Calculated properties

Task: estimate the HSE06 on r2SCAN geometries result for substitutional Cr on the Si site at the C core of the Lomer edge dislocation in carborundum in F-43m, #216 (Burgers vector 1/2⟨110⟩, line along ⟨110⟩, glide plane (001), core structure: 5/7 ring, one defect per 12.3 Å of line) (remark: the same calculation in r2SCAN missed its lab check in Si; the crystal between the cell's cores is strongly sheared).
Answer: binding energy to the dislocation (positive if they attract, Fermi level 0.34 eV above the valence band) 0.70 eV and binding energy to the dislocation (positive if they attract, Fermi level 2.18 eV above the valence band) 1.53 eV

Q: What does r2SCAN+rVV10//rev-vdW-DF2 give for SiH3SiH2SiH2 adsorbed on Si-terminated tetragonal WSi2(112) precovered with 4.8 CH3 per nm² (1.24 nm² cell) (remark: the same calculation in rev-vdW-DF2 missed its lab check on clean surfaces)?
A: The formation energy (against SiH4(g) and H2(g)) is 0.14 eV and the change in adsorption energy from the clean surface (positive if weaker) is 1.24 eV.

Q: What does r2SCAN+rVV10 give for the reaction Na-O + NH3 → Na-NH2 + H-O of one molecule with one Na-O bond in glassy Na2Si2O5 (one representative site: d(Na–O) = 2.28 Å, attacked Na neighbors 5 O, leaving O neighbors 1 Si + 3 Na, ∠Na–O–X = 86°, 99°, 134° from this bond) (remark: barely checked against measurements; a learned potential made the glass; other bonds change too; probably about 0.2 eV too low, to judge by coupled cluster on molecules; the search is unsure in glasses with a metal; includes a lasting rearrangement of the glass)?
A: The transition-state energy (relative to the free gas and the empty glass) is 1.65 eV.

Task: estimate the r²SCAN result for a Zn_Si-Zn_Si pair in elemental silicon (net spin moment: 1 μB for charge -1, 0 μB for charge -2) (remark: depends on the cell's size; from an extrapolated curve; such barriers missed their lab check, and real ones can be far lower).
Answer: classical capture barrier from the configuration-coordinate curves (electron capture at charge -1) 0.52 eV

Q: What does r²SCAN give for vacancy-mediated migration of Bi in nickel monoaluminide in Pm-3m, #221 (starting pair Bi_Ni–V_Ni, lowest pair with Bi at Al's site, elemental or spontaneous-vacancy rich limits, no competing compounds) (remark: this method missed its lab check; may not be converged with the cell's size; an upper bound; diffusion in real samples may be far faster)?
A: The activation energy of diffusion with equilibrium vacancies (Ni-rich) is 2.80 eV and the activation energy of diffusion with equilibrium vacancies (Al-rich) is 1.74 eV.

Task: estimate the r²SCAN result for a Si vacancy near the interface of a HfO2/SiO2 stack on Si(001) (Si side of interface 1 (upper Si(001) face adjoining SiO2), depth 1.7 Å, site with 4 Si neighbors) (remark: one site in one model; includes a wider rearrangement of the stack; the same calculation in HSE06 missed its lab check).
Answer: transition level above valence band of Si (0/-1) 0.39 eV

Q: What does ωB97M-V/C-PCM//B3LYP-D4 give for the aqueous cleavage of the Si-Si bond of SiHF2-SiH3 (a cluster model of silicon) by HF2⁻ with NH4⁺ (3 further explicit waters, etchant at 1 mol/L, its parts already together, associative path) (remark: this method missed its lab check)?
A: The Gibbs energy of the reactant complex relative to the separated reactants (25 °C) is 22.8 kJ/mol, the Gibbs energy of the first transition state relative to the separated reactants (Si-F forms, 25 °C) is 26.0 kJ/mol, the Gibbs energy of the first intermediate relative to the separated reactants (adduct, 25 °C) is 1.9 kJ/mol, the Gibbs energy of the second transition state relative to the separated reactants (Si-F forms and H transfer, 25 °C) is 46.2 kJ/mol, the Gibbs energy of the second intermediate relative to the separated reactants (adduct, 25 °C) is 41.7 kJ/mol and the Gibbs energy of the third transition state relative to the separated reactants (Si-Si breaks, 25 °C) is 76.7 kJ/mol.

Q: What does PBEsol ΔSCF on r2SCAN geometries give for a P_N-Be_Ga pair in gallium mononitride (charge -1, atom: Ga with 3 N at 1.94 to 1.95 Å and 1 P at 2.20 Å, 2.2 Å from the defect) (remark: such values missed their lab check, which had only other elements)?
A: The core-level Ga 2p binding-energy shift (relative to the perfect crystal) is -0.60 eV.

Q: What does ωB97X-D3(BJ) give for the gas-phase reaction of RhCl(PF3) with HBr giving the oxidative-addition product RhHBrCl(PF3)?
A: The Hirshfeld charge on the Rh in the product is 0.33 e.

Q: What does B3LYP-D4/C-PCM give for Si–O bond cleavage in Si(OSiH3)2F-OSiH3 (a cluster model of SiO2) by H3PO4 together with H3O⁺ in aqueous solution (with 3 extra water molecules treated explicitly, 1 mol L⁻¹ preassembled etchant, via an associative pathway) (remark: this method missed its lab check)?
A: The Gibbs energy rise at 25 °C (between the two points that set ωB97M-V's barrier) is 60.7 kJ/mol.

Task: estimate the PBEsol result for the band of the skeletal bend at CH2 bonded to C and two Ru (mixed with the symmetric Ru-C stretch of CH2 bonded to C and two Ru; one mode per cell) at the reacting site after the step Et* → CH2=CH2* + H* (earlier: Et is adsorbed alone) on bare Ru(0001) (1.0 nm² cell) (remark: not checked against measurements; the product may have lower forms).
Answer: infrared intensity (per cell, field normal to the surface) 0.0 km/mol

Task: estimate the r2SCAN on HSE06 geometries result for a S_N-B_Al pair in aluminium nitride (charge 0, spin 1/2, about Cs symmetry, nucleus: Al with 4 N at 1.87 to 1.93 Å, 3.09 Å from the atom with the most spin, mean of 2 alike) (remark: this charge is never the stable one).
Answer: net spin on the atom (in its Voronoi cell) 0.014 electrons